Computed values

Formula & Space group & System & Functional & Remark & Result \\
\hline
the reaction MoOBr2* → MoOBr* + Br* on Mo(110) & - & - & rev-vdW-DF2 & this method missed its lab check & intrinsic activation energy of the surface step, from the adsorbed reactant 0.12 eV \\
amorphous Al2O3 with 7.2×10¹⁴ OH/cm² & - & reaction C2H5S* → C2H4 + S* + H* at a full inhibitor layer of ethanethiol (bound by EtSH + OH* → C2H5S* + H2O; 4.5 per nm²), simulation cell cross-section 1.11 nm² & transition-state theory on optB88-vdW//r²SCAN+rVV10 & r2SCAN+rVV10 missed its lab check on layers' densities and losses; one patch of a glass that a learned potential made; the slab has a lower form; with estimated vibrations & log10 of the net turnover frequency in s⁻¹ at 150 °C, neglecting competing reactions -13.3; log10 of the net turnover frequency in s⁻¹ at 250 °C, neglecting competing reactions -8.2; log10 of the net turnover frequency in s⁻¹ at 350 °C, neglecting competing reactions -4.7; log10 of the net turnover frequency in s⁻¹ at 450 °C, neglecting competing reactions -2.2 \\
underdense amorphous InGaZnO4 of density 5.24 g/cm³ & - & O atom (bonded to 3 In at 2.05 to 2.12 Å), undefected host, quenched structure no. 5 & r²SCAN with semicore states & such values missed their lab check; a learned potential made the glass & ¹⁷O quadrupolar coupling constant C_Q 2.70 MHz \\
a-HfO2 between two TiN(001) contacts (5.2 extra O/nm²) & - & O atom (bonded to 1 Ti at 1.90 Å and 2 Hf at 1.98 to 2.38 Å; 3.0 Å from the defect's centre; 2.3 Å into the amorphous HfO2 from the electrode's outer plane) at interstitial Cl (2.3 Å into the amorphous HfO2 from the electrode's outer plane) in a stack & PBEsol ΔSCF on r²SCAN geometries & atoms' shifts narrowly missed their lab check; one small model of the interface; the stack has a lower, rebuilt form; includes a wider rearrangement of the stack; the oxide's binding energies are probably too high & O 1s BE (vs. E_F, calibrated to one measured line) 529.83 eV \\
the aqueous half-reaction [AsO(OH)3] + 2 H⁺ + 2 e⁻ ⇌ [As(OH)3] + H2O & - & - & LC-ωPBE-D3(BJ)/SMD//B3LYP-D4 with no outer waters & the same calculation in ωB97M-V/SMD missed its lab check; the method's mean absolute error on like measurements is 0.44 V & standard electrode potential vs SHE 0.57 V \\
Langmuir–Hinshelwood step Al(N(CH3)2)2* + TaI5* → Al(N(CH3)2)2I* + TaI4* on the Al-terminated Al3Ta(110) slab & - & - & RPBE//rev-vdW-DF2 & - & activation energy relative to the separately adsorbed reactants 0.24 eV \\
LuPdGa & Pnma & structure optimized with r2SCAN, axes chosen so that c > a > b & LAK & - & ρ₀λ product along a (constant mean free path approximation) 11.1 ×10⁻¹⁶ Ω m²; product of bulk resistivity and electron mean free path for current along b, with constant mean free path 12.3 ×10⁻¹⁶ Ω m²; product of bulk resistivity and electron mean free path for current along c, with constant mean free path 22.7 ×10⁻¹⁶ Ω m²; ρλ product (constant mean free path, from the direction-averaged conductivity) 13.9 ×10⁻¹⁶ Ω m² \\
amorphous Si3N4 with 4.3 F and 4.3 NH per nm² & - & butanethiol adsorbed, 1.16 nm² cell & transition-state theory on optB88-vdW//r²SCAN+rVV10 & not checked against measurements; one patch of a glass that a learned potential made; the slab has a lower form & Arrhenius parameter E_a of molecular desorption at 250 °C 0.72 eV; log10 of the rate constant for non-dissociative desorption in s⁻¹ at 150 °C 8.1; log10 of the rate constant for non-dissociative desorption in s⁻¹ at 250 °C 9.8; log10 of the rate constant for non-dissociative desorption in s⁻¹ at 350 °C 10.9; log10 of the rate constant for non-dissociative desorption in s⁻¹ at 450 °C 11.7 \\
O vacancy near the interface of Al2O3 on cation-terminated In0.5Ga0.5As(001) & - & 4.5 Å into the amorphous Al2O3 from interface 2, the lower cation-terminated (001) face of In0.5Ga0.5As against Al2O3, at a site bonded to 3 Al & TASK & one site in one model; one charge is only metastable; the same calculation in HSE06 missed its lab check & +1/0 trap level above the In0.5Ga0.5As valence band edge 2.14 eV \\
gaseous Ir(thd)(CO)2 & - & name: dicarbonyl(2,2,6,6-tetramethyl-3,5-heptanedionato)iridium & binary-encounter-Bethe (BEB) theory on Hartree-Fock orbitals with an ωB97M-V threshold & not checked against measurements; Hartree-Fock's electronic state may differ from DFT's & total electron impact ionisation cross-section at 10 eV 0.413 Å²; total electron impact ionisation cross-section at 12 eV 1.35 Å²; total electron impact ionisation cross-section at 15 eV 3.90 Å²; total electron impact ionisation cross-section at 20 eV 11.2 Å²; total electron impact ionisation cross-section at 30 eV 23.6 Å²; total electron impact ionisation cross-section at 50 eV 35.0 Å² \\
Σ3 asymmetric tilt GB in fcc Al, (7 7 -11) plane of one grain facing (-5 -5 13) of the other, tilt axis [1-10] & - & - & r2SCAN meta-GGA & - & radius of the largest empty sphere, measured to the nearest atom center 2.16 Å \\
an O vacancy with added H near the interface of amorphous Al2O3 on bixbyite In2O3(001) & - & 5.2 Å into the amorphous Al2O3 from interface 1 & HISS & one site in one model; a nearby site is lower; a lower state of another sort isn't counted; a lower structure may be missing; the passivant doesn't stay bonded at the defect; includes a wider rearrangement of the stack; not checked against measurements & dissociation energy for release of a free H atom, defect charge q = +2 in both initial and final states 2.36 eV; binding energy E_B of H (free-atom reference, ε_F = E_VBM of cubic bixbyite In2O3, positive for exothermic binding) 9.07 eV; binding energy relative to an isolated H atom with the Fermi level at midgap of bixbyite In2O3 (positive = bound) 7.30 eV \\
second transition state in the aqueous cleavage of the Si-O bond of Si(OH)3-OPO(OH)2 (a cluster model of phosphosilicate glass) by F⁻ & - & 3 further explicit waters, etchant at 1 mol/L, associative path; at this point: Si-O breaks & B3LYP-D4/C-PCM & - & distance between the central Si and the leaving O 2.306 Å; magnitude of the unstable-mode frequency 134 cm⁻¹ \\
SiOC(CH3)(CHC(CH3)(O)) adsorbed on Ru(10-11) & - & - & rev-vdW-DF2 & - & closest C(ads)–Ru(surf) contact 2.11 Å; closest O(ads)–Ru(surf) contact 2.18 Å; closest Si(ads)–Ru(surf) contact 2.39 Å; longest carbon-carbon bond length in the adsorbate 1.51 Å; length of the longest C-O bond within the adsorbed species 1.43 Å; O–Si bond distance in the adsorbate 1.69 Å \\
wurtzite Al0.75Sc0.25N co-doped with Ca (4.17% of cation sites) and Zr (4.17% of cation sites) & - & zero pressure, single Al32Sc12Zr2Ca2N48 SQS realization, uniform (no nucleation or domain walls) switching through the layered hexagonal structure & HSE06 on r²SCAN+rVV10 geometries & not checked against measurements & ferroelectric switching barrier 100.0 meV per formula unit \\
gas-phase reaction SnH2I2 → SnHI2 + H & - & - & PBE0-D3(BJ) & - & Sn-H bond length to the leaving ligand in the reactant 1.702 Å; Wiberg-Mayer bond order to the leaving group (total) 0.90; k_rel (relaxed force constant) of the bond undergoing dissociation 224 N/m; Q_Bader(L), L = leaving ligand, reactant geometry -0.30 e; electronic dissociation energy to unrelaxed fragments 290 kJ mol⁻¹ \\
pristine Ir(111) & - & Cl atom (bonded to 3 Ir of the surface) of the adsorbed product of the step BCl3 → BCl2* + Cl*, θ = 0.98 nm⁻² & r²SCAN ΔSCF on r²SCAN+rVV10 geometries & not checked against measurements; the product may have lower forms & chemical shift of the chlorine 2p3/2 binding energy relative to chlorine bonded to boron in BCl3 vapour, corrected by adding the work function of the adsorbate-free surface -2.57 eV; initial-state contribution to the Cl 2p3/2 core-level shift relative to Cl bonded to B in gas-phase BCl3, with the work function of the adsorbate-free surface added 1.32 eV; Cl 2p3/2 core-level shift minus its initial-state part, both relative to Cl bonded to B in gas-phase BCl3 and with the adsorbate-free surface work function added -3.89 eV \\
Si dangling bond (backed by three O) with added SH near the interface of SiO2 on Si(001) & - & 3.1 Å into the a-SiO2 from interface 1 & r2SCAN meta-GGA & one site in one model; the site was built around H, so may be tight; a lower structure may be missing; not checked against measurements & energy released on binding a free SH radical (positive if bound), charge 0 throughout 4.19 eV; binding energy (positive if bound) relative to a free SH radical (Fermi level at the VBM of Si) 4.19 eV; binding energy (positive if bound) relative to a free SH radical (Fermi level at mid-gap of Si) 4.19 eV; binding energy (positive if bound) relative to a free SH radical (Fermi level at the CBM of Si) 4.19 eV \\
ZrO2 (amorphous) & - & reaction Zr-O + H2O → Zr-OH + H-O of one molecule with one Zr-O bond, molecule still intact beside one typical 2.05 Å bond, original first shell of the target Zr: 7 O, of the leaving O: 3 Zr at 98° and 140° to the bond & r²SCAN+rVV10 & a learned potential made the glass; other bonds change too & distance between the attacked Zr and the leaving O 2.10 Å; distance of the molecule's oxygen atom from the attacked zirconium atom 2.28 Å; d(O_molecule–H_transferred) 0.99 Å; distance d(O–H) between the leaving and transferred atoms 2.27 Å \\
Si-terminated TiSi(210) slab with SiBr3N(CH3)2 adsorbed (bulk axes b < c < a) & - & - & rev-vdW-DF2 & this method missed its lab check on binding energies & ΔG_ads (harmonic approximation, 200 °C, 10 Pa) 0.36 eV; ΔG_ads (harmonic approximation, 300 °C, 10 Pa) 0.64 eV; ΔG_ads (harmonic approximation, 400 °C, 10 Pa) 0.92 eV \\
the gas-phase reaction NbF5(CO) → NbF5 + CO & - & - & PBE0-D3(BJ) & - & Nb-C bond length to the leaving ligand in the reactant 2.541 Å; Wiberg-Mayer bond order to the leaving group (total) 0.26; k_rel (relaxed force constant) of the bond undergoing dissociation 40 N/m; Q_Bader(L), L = leaving ligand, reactant geometry 0.07 e; electronic dissociation energy to unrelaxed fragments 53 kJ mol⁻¹ \\
lanthanum-doped Hf0.5Zr0.5O2 in the polar Pca2_1 phase, La on 6.25% of cation sites with compensating V_O on 1.56% of O sites & - & no applied stress, one SQS realization with cell contents Hf15Zr15La2O63 & r²SCAN+rVV10 & - & average volume per cation 34.17 Å3; mean displacement of the anions along the polar axis from the cubic fluorite positions 0.277 Å \\
Ge dangling-bond defect (three Si nearest neighbors) near the interface of SiO2 with (001)-oriented relaxed Si0.75Ge0.25 & - & 0.5 Å into the Si0.75Ge0.25 from interface 2, total charge 0, reaction: Ge• + H2 → Ge-H + H & HISS + transition-state theory with a kT/h prefactor & one path at one site in one model; the same calculation in HSE06 missed its lab check & log10(k_f/s⁻¹) with zero-point energy correction at 125 °C -2.8; log10(k_f/s⁻¹) with zero-point energy correction at 400 °C 3.9 \\
a 5-atom Ru cluster on bare tetragonal W2N(001), of the β-Mo2N type & - & lowest form found, unreacted with the surface & RPBE & the same calculation in r2SCAN+rVV10 missed its lab check; a larger cell may hold a lower, longer shape; rests on an intact structure that is metastable against reacting with the surface; the surface is metastable, as it has a lower form & E_b/n relative to isolated adatoms (positive = attractive) 0.10 eV; binding energy of one atom to the rest of the adsorbed cluster, relative to an isolated adatom (positive if bound) 0.35 eV; excess energy per atom relative to the bulk metal 0.77 eV; E_b = (E_slab + n E_atom − E_cluster/slab)/n 5.21 eV; energy required to break up into separate 3- and 2-atom clusters on the surface 1.46 eV \\
AlN (amorphous) & - & one H2 molecule, energetically preferred site in one glass model, centered 2.36 Å from the nearest atom of the unperturbed network, closest approach H–N at 2.20 Å, guest at rest & r²SCAN+rVV10 & a learned potential made the glass; for the intact gas, which may also react with the glass & net charge of the molecule from Bader analysis -0.09 e; guest molecule bond length 0.752 Å; max. glass-atom displacement 0.08 Å; ΔE_strain of the amorphous host 0.04 eV \\
the gas-phase dissociative electron attachment e⁻ + PHF2 → PF2⁻ + H & - & - & ωB97M-V//ωB97X-D3(BJ) & not checked against measurements & thermodynamic threshold (T = 0 K) 2.39 eV \\
(0001)-oriented α-quartz SiO2 taken from a bare surface of siloxane bridges to a loading of 2.8 adsorbed HCl per nm² & - & removal of one surface atom as SiCl4(g), 1.44 nm^2 surface supercell & r²SCAN+rVV10 & not checked against measurements; a rebuilt layer, which a real surface needn't reach; an upper bound & E_removal (easiest site found, any ligands from the surface) 6.05 eV \\
Cu3Pd & Pm-3m & slip by 1/2[1-10] on the (111) plane, glide plane in the 2.12 Å interlayer gap & r2SCAN meta-GGA & not checked against measurements & unstable stacking-fault energy, relaxed only along the normal 566 mJ/m²; position of the unstable stacking fault as a fraction of the slip vector (normal relaxation only) 0.5; theoretical shear strength from the maximum slope of the γ-surface slip path, with relaxation only perpendicular to the slip plane 6.87 GPa; generalised stacking fault energy at complete slip, with relaxation restricted to the normal direction 41.1 mJ/m² \\
monoclinic HfO2 & P21/c & vacancy of O, charge -1, spin 1/2, on the O site with 4 Hf at a mean 2.20 Å, about C1 symmetry, nucleus: O with 3 Hf at 2.04 to 2.12 Å, 5.14 Å from the atom with the most spin & HSE06 hybrid DFT & - & p-orbital spin population in the atom's PAW sphere 0.002 electrons \\
bare Ru(0001) versus amorphous SiO2 with 4.1 OH per nm² & - & initial uptake of pentakis(dimethylamido)tantalum after the inhibitor acetic acid (100 Pa; a layer with a one-molecule gap in each cell wherever it stays), precursor at 10 Pa & transition-state theory on rev-vdW-DF2//r²SCAN+rVV10 (no better than guessing on published processes) & this method missed its lab check on sticking probabilities; first steps on ideal surfaces, not a film's selectivity; one patch of a glass that a learned potential made; the slab has a lower form; this approach missed its lab check on selectivity; uptake on Ru(0001) is rough; uptake on SiO2 is rough & orders of magnitude by which uptake on Ru(0001) is faster than on SiO2 at 150 °C -21.9 \\
breakdown of IrH(PF3)4 already adsorbed on Al/Ir-terminated IrAl(110) into IrH(PF3)3* and PF3* & - & - & harmonic transition-state theory on RPBE//rev-vdW-DF2 & a lower path, on which other bonds change too, may exist & log10(k_rev/s⁻¹) at 300 °C, per site at unit coverages -21.7; log10 of the reaction probability per incident gas molecule at 300 °C -24.1 \\
gas-phase oxidative addition of CH3OH to CuCl to form CuH(CH3O)Cl & - & - & transition-state theory with Eckart tunneling on r²SCAN-D4//ωB97X-D3(BJ) & the same calculation in ωB97M-V missed its lab check on rates; needs a change of spin, so may be far slower; may be far slower at low pressure; the pair may be trapped as a complex; a path in another spin may be far faster & base-10 logarithm of the bimolecular rate constant in cm³ molecule⁻¹ s⁻¹ for the triplet path at 100 °C in the high-pressure limit -38.5; base-10 logarithm of the bimolecular rate constant in cm³ molecule⁻¹ s⁻¹ for the triplet path at 200 °C in the high-pressure limit -33.1; base-10 logarithm of the bimolecular rate constant in cm³ molecule⁻¹ s⁻¹ for the triplet path at 300 °C in the high-pressure limit -29.5; base-10 logarithm of the bimolecular rate constant in cm³ molecule⁻¹ s⁻¹ for the triplet path at 400 °C in the high-pressure limit -26.8 \\